1. Ni2SiO4 [Fd-3m]: r2SCAN+U, with HSE06's ε∞ static dielectric constant ε0 8; vs experiment: Ni2SiO4 (olivine, Pnma): static permittivity = 7.04 (ceramic, microwave frequency, 95.7% dense, Hakki-Coleman resonator)